Simulation summary

bcc Ta (110) surface, 11.7 Å film | PBE | mean distance to the nearest neighbour: 2.806 Å | distance between the film's outermost nuclei: 9.169 Å | shortest distance between two atoms: 2.789 Å
HfO₂ (100) surface [P4₂/nmc, tetragonal], 3.6 Å film | PBEsol | mean distance to the nearest neighbour: 1.974 Å | distance between the film's outermost nuclei: 1.878 Å | shortest distance between two atoms: 1.974 Å
TaMoTe₂Se₂, two-dimensional structure | PBEsol | mean distance to the nearest neighbour: 2.600 Å | height between the outermost atoms: 3.868 Å | lattice constant a: 3.337 Å | lattice constant b: 5.969 Å | mean distance from Te to its 3 nearest neighbours: 2.756 Å | mean distance from Se to its 3 nearest neighbours: 2.548 Å
NaAlSi (100) surface [P4/nmm, tetragonal], 4.1 Å film | LDA | mean distance to the nearest neighbour: 2.563 Å | distance between the film's outermost nuclei: 2.210 Å | shortest distance between two atoms: 2.420 Å
HfZrO₄ (100) surface [Pmmn, orthorhombic], 3.6 Å film | PBE | mean distance to the nearest neighbour: 1.993 Å | distance between the film's outermost nuclei: 1.913 Å | shortest distance between two atoms: 1.983 Å
InTe, (110) film, about 13 Å thick, with Pb for the outermost In | PBEsol | mean distance to the nearest neighbour: 3.019 Å | height between the outermost atoms: 11.02 Å | distance from a replaced site to the nearest atom of the rest of the film: 3.049 Å
epsilon-Ti2N [P42/mnm], (100) surface, 9.9 Å film | PBE | mean distance to the nearest neighbour: 2.054 Å | distance between the film's outermost nuclei: 8.879 Å | shortest distance between two atoms: 1.977 Å
GeSb2STe3 [R3m], sheet, 2 layers | rev-vdW-DF2 | mean distance to the nearest neighbour: 2.892 Å | height between the outermost atoms: 24.07 Å | mean spacing of the layers: 13.49 Å
SrPd₂As₂ (100) surface [P4/nmm, tetragonal], 6.6 Å film | PBEsol | mean distance to the nearest neighbour: 2.621 Å | distance between the film's outermost nuclei: 4.831 Å | shortest distance between two atoms: 2.442 Å
Ga₂NP (11-20) surface [R3m, rhombohedral], 7.1 Å film | PBE | mean distance to the nearest neighbour: 2.030 Å | distance between the film's outermost nuclei: 6.390 Å | shortest distance between two atoms: 1.894 Å
Ga₂AlNAs₂ (010) surface [Imm2, orthorhombic], 5.7 Å film | PBE | mean distance to the nearest neighbour: 2.197 Å | distance between the film's outermost nuclei: 4.590 Å | shortest distance between two atoms: 1.940 Å
CuPt-ordered Ga₂PAs (11-20) surface, 7.8 Å film | PBEsol | mean distance to the nearest neighbour: 2.359 Å | distance between the film's outermost nuclei: 6.581 Å | shortest distance between two atoms: 2.325 Å
L10 PtZn (110) surface, 6.1 Å film | PBE | mean distance to the nearest neighbour: 2.654 Å | distance between the film's outermost nuclei: 4.284 Å | shortest distance between two atoms: 2.607 Å
epsilon-TaN (10-10) surface [P-62m, hexagonal], 7.5 Å film | PBE | mean distance to the nearest neighbour: 2.095 Å | distance between the film's outermost nuclei: 5.634 Å | shortest distance between two atoms: 2.058 Å
Ru₃Rh (010) surface [Pmmn, orthorhombic], 6.5 Å film | PBE | mean distance to the nearest neighbour: 2.603 Å | distance between the film's outermost nuclei: 4.248 Å | shortest distance between two atoms: 2.586 Å
TiWMoNi (110) surface [F-43m, cubic], 6.6 Å film | PBE | mean distance to the nearest neighbour: 2.596 Å | distance between the film's outermost nuclei: 4.452 Å | shortest distance between two atoms: 2.555 Å
ZnTe [F-43m], (110) surface, 12.7 Å film | LDA | mean distance to the nearest neighbour: 2.557 Å | distance between the film's outermost nuclei: 10.98 Å | shortest distance between two atoms: 2.535 Å
Sn₃S₄Se₂ [C2/m, monoclinic], two-dimensional structure, 1 layer | PBE+D3(BJ) | mean distance to the nearest neighbour: 2.607 Å | height between the outermost atoms: 3.293 Å | lattice constant a: 3.714 Å | lattice constant b: 19.26 Å
ε-FeSi (001) surface [P2₁3, cubic], 4.4 Å film | PBEsol (remark: doubtful) | mean distance to the nearest neighbour: 2.295 Å | distance between the film's outermost nuclei: 2.919 Å | shortest distance between two atoms: 2.279 Å
WMoS₂Se₂ [Cm, monoclinic], two-dimensional structure, 1 layer | PBE+D3(BJ) | mean distance to the nearest neighbour: 2.444 Å | height between the outermost atoms: 3.465 Å | lattice constant a: 3.222 Å | lattice constant b: 11.14 Å
W₂Mo (001) surface [I4/mmm, tetragonal], 4.7 Å film | PBEsol | mean distance to the nearest neighbour: 2.644 Å | distance between the film's outermost nuclei: 2.860 Å | shortest distance between two atoms: 2.644 Å
WZ InP (10-10) surface, 7.3 Å film | PBE | mean distance to the nearest neighbour: 2.522 Å | distance between the film's outermost nuclei: 5.441 Å | shortest distance between two atoms: 2.482 Å
KY2AgO4 [C2/m], (010) surface, 6.8 Å film | PBEsol | mean distance to the nearest neighbour: 2.128 Å | distance between the film's outermost nuclei: 7.642 Å | shortest distance between two atoms: 2.040 Å
CuNi₃Sn₂ (001) surface [Immm, orthorhombic], 6.4 Å film | PBE | mean distance to the nearest neighbour: 2.560 Å | distance between the film's outermost nuclei: 4.125 Å | shortest distance between two atoms: 2.477 Å
WGeSi (110) surface [I4mm, tetragonal], 18.4 Å film | PBEsol | mean distance to the nearest neighbour: 2.578 Å | distance between the film's outermost nuclei: 16.47 Å | shortest distance between two atoms: 2.481 Å
HfTa₂O₆ (10-10) surface [P-3m1, trigonal], 6.3 Å film | PBE | mean distance to the nearest neighbour: 1.994 Å | distance between the film's outermost nuclei: 5.894 Å | shortest distance between two atoms: 1.908 Å
B31 RhGe (001) surface, 6.5 Å film | PBEsol | mean distance to the nearest neighbour: 2.434 Å | distance between the film's outermost nuclei: 5.517 Å | shortest distance between two atoms: 2.432 Å
InGaS₂ [R3m, rhombohedral], two-dimensional structure, 1 layer | PBE+D3(BJ) | mean distance to the nearest neighbour: 2.446 Å | height between the outermost atoms: 4.942 Å | lattice constant a: 3.728 Å
Al₂PSb (010) surface [Cm, monoclinic], 10.4 Å film | PBE | mean distance to the nearest neighbour: 2.441 Å | distance between the film's outermost nuclei: 9.098 Å | shortest distance between two atoms: 2.326 Å
AgSe (010) surface [C2/c, monoclinic], 8.2 Å film | LDA | mean distance to the nearest neighbour: 2.598 Å | distance between the film's outermost nuclei: 5.704 Å | shortest distance between two atoms: 2.581 Å
Co (001) surface [Fd-3m, cubic], 7.6 Å film | PBE | mean distance to the nearest neighbour: 2.342 Å | distance between the film's outermost nuclei: 6.463 Å | shortest distance between two atoms: 2.183 Å
TaC, (11-20) slab, about 8 Å thick, with W for the outermost Ta | PBEsol | mean distance to the nearest neighbour: 2.115 Å | height between the outermost atoms: 5.657 Å | distance from a replaced site to the nearest atom of the rest of the film: 1.998 Å